* Sb3Se4 [C2/m], (001) surface plane: r²SCAN+rVV10 vacuum work function 4.67 eV
* Rh2FeSn [I4/mmm], (102) surface: r²SCAN vacuum work function 4.42 eV
* η-Hf3N2 [R-3m], (01-12) surface: r²SCAN vacuum work function 3.60 eV
* epsilon-Ag3Sn [Pmmn], (021) surface: PBEsol vacuum work function 4.43 eV